Calculated properties

r2SCAN+rVV10 run on Ba3Zn2P4 in #12 finished: cell volume per atom = 25.5 Å³/atom
r2SCAN+U run on MgNiSi2O6 in #15 finished: cell volume per atom = 10.0 Å³/atom
r2SCAN run on SrRhGe3 in #107 finished: cell volume per atom = 20.1 Å³/atom
r2SCAN run on CaMgO2 in #59 finished: cell volume per atom = 11.6 Å³/atom